## orthorhombic ZrHf7C4N4 [Fmm2], neutral v_Hf center (site 4 of 5), vs. pure elements, 32 atoms/cell
DFT-PBEsol results
formation energy E_f: 5.42 eV

## fluorite-type CoSi2 [Fm-3m], neutral Si_Co center, in the silicon-rich limit, using a cell of 24 atoms
BLYP results
remark: doubtful: it includes the strain energy of another functional's geometry
formation energy E_f: 2.73 eV

## Ga4TeSe2S [P3m1], neutral Ga interstitial, 48-atom cell, from the pure elements
PET-OMAD-S+D3(BJ) (machine-learned potential) results
formation energy E_f: 1.34 eV

## tetragonal La2Sb [I4/mmm], neutral H_i center, in the antimony-rich limit, using a cell of 30 atoms
DFT-PBEsol results
formation energy E_f: -0.85 eV

## trigonal W2Nb3C2N3 [P3m1], neutral O_i center, vs. pure elements, 40 atoms/cell
r2SCAN+rVV10 results
remark: doubtful: it includes the strain energy of another functional's geometry
formation energy E_f: 3.76 eV

## orthorhombic ordered Si0.125Ge0.875 [Cmm2], neutral H_i center, (110) biaxial strain ε = -1%, 32-atom cell, Si-rich limit
DFT-PBEsol results
formation energy E_f: 1.51 eV

## tetragonal ordered Cu2Sb0.75As0.25 [P4mm], neutral As_Sb center (site 3 of 3), vs. pure elements, 24 atoms/cell
DFT-PBEsol results
formation energy E_f: -0.01 eV

## rhombohedral SnGeSeTe [R3m], neutral v_Sn center, vs. pure elements, 28 atoms/cell
MACE-MPA-0 (machine-learned potential) results
formation energy E_f: 0.47 eV